Calculated properties

| Crystal | Case | Functional | Remark | Result |
|---|---|---|---|---|
| adsorbed SiCl4 on bare Al(111) | coverage 0.91 per nm², intact | r2SCAN+rVV10 | at best metastable, as a reacted form is lower in r2SCAN+rVV10 | E_def,surf 0.00 eV; adsorbate strain energy (distortion/interaction analysis) 0.00 eV; interaction energy between the deformed adsorbate and the deformed surface -0.36 eV; nonlocal dispersion contribution to the adsorption energy -0.25 eV; ΔE_ZPE on adsorption 0.00 eV; highest harmonic ν̃ of the adsorbate 615 cm-1 |
| bare copper(111) | reaction MoCl5 → MoCl4* + Cl* at a full inhibitor layer of acetylacetone (enol) (bound by Hacac → C5H7O2* + ½ H2; 2.7 per nm²), less one molecule per cell,, 1.48 nm² cell, gas at 10 Pa | transition-state theory on optB88-vdW//r2SCAN+rVV10 | not checked against measurements; an unconfirmed saddle; the product can fall back, so it assumes a further step that takes 1 s; with estimated vibrations | log10 of the net turnover frequency in s⁻¹ at 250 °C, neglecting competing reactions -0.1; log10 of the net turnover frequency in s⁻¹ at 400 °C, neglecting competing reactions 0.0; log10 of the net turnover frequency in s⁻¹ at 550 °C, neglecting competing reactions 0.1 |